Crystal & Symmetry & System & Theory & Remark & Substitution energy E$_{sub}$ [eV] \\
\hline
ordered In$_{0.5}$Ga$_{0.5}$As$_{0.5}$Sb$_{0.5}$ & No. 156 & Sn replacing Sb (SnSb), 1/9 substitution & PBE & - & 0.73 \\
Si5Ge3 & P-43m & Sb substituting for Si (next to 4 Si), 1 in 40 & RPBE & doubtful: it includes the strain energy of another functional's geometry & 1.00 \\
Cr$_3$Ge$_2$ & No. 187 & Ga replacing Ge (GaGe) (3-fold site), 1/12 substitution & MACE-MPA-0 (machine-learned potential) & - & 0.01 \\
ZnGeN$_2$ & No. 156 & Sb replacing Ge (SbGe), 1/9 substitution & LDA & doubtful: it includes the strain energy of another functional's geometry & 2.68 \\
Ga$_2$AlP$_3$ & No. 156 & Si replacing Ga (SiGa) (site 1 of 2), 1/8 substitution & PBEsol & - & 1.21 \\
ZrAgCu$_4$ & No. 216 & Ta replacing Zr (TaZr), 1/4 substitution & PET-OMAD-S (machine-learned potential) & - & 1.45 \\
Ge$_2$Si & No. 11 & P replacing Si (PSi), 1/8 substitution & rVV10 & doubtful: it includes the strain energy of another functional's geometry & 0.15 \\
Ge$_3$N$_4$ & No. 220 & Sn replacing Ge (SnGe), 1/12 substitution & SCAN & doubtful: it includes the strain energy of another functional's geometry & 0.95 \\
GeSi15 & P3m1 & P substituting for Si (site 1 of 15), 1 in 45 & PBEsol & - & 0.20 \\
ordered Hf$_{0.5}$Zr$_{0.25}$Ti$_{0.25}$Si & No. 6 & Bi replacing Si (BiSi) (site 1 of 4), 1/16 substitution & PBE & - & 3.42 \\
ZnFe$_2$HfO$_6$ & No. 146 & N replacing O (NO) (site 2 of 2), 1/24 substitution & r2SCAN+rVV10 & doubtful: it includes the strain energy of another functional's geometry & 4.42 \\
TiPtSe$_3$Te & - & I replacing Te (ITe) in a sheet, 1/6 substitution & PET-MAD-S 1.6 (machine-learned potential) & - & -0.10 \\
MgO & Fm-3m & Sb substituting for Mg, 1 in 27 & PBE & - & 8.52 \\
RuNiAl$_2$ & No. 123 & Ir replacing Ru (IrRu), 1/8 substitution & PBEsol & doubtful: it includes the strain energy of another functional's geometry & -0.75 \\
w-BN & P63mc & Zn substituting for B, 1 in 24 & PBE & - & 6.91 \\
ordered Sn$_{0.5}$Ge$_{0.5}$S$_{0.5}$Se$_{1.5}$ & No. 156 & Bi replacing Sn (BiSn), doped at 1 in 4, biaxially strained by -1.6% in the (0001) plane & r2SCAN & doubtful: it includes the strain energy of another functional's geometry & 1.43 \\